TaTiC2 in Pmmn, no. 59 by DFT (LDA) => N(E) within ~0.2 eV of EF 0.301 states/eV per atom
B2 LaZn by DFT (LDA) => N(E) within ~0.2 eV of EF 1.080 states/eV per atom, average vF 3.956 10⁵ m/s